First-principles data

We ran DFT-r2SCAN on NiPtO3 (nickel platinum oxide) [No. 161] and found that its atomic volume is 10.4 Å3/atom.